Computed values

With r2SCAN+rVV10, we obtain for PtSn (10-11) on V (110), fit 4 an ideal work of separation of 3.86 J/m2, a shortest nearest-neighbour distance across the interface of 2.48 Å and a contact potential Vc of -0.192 eV.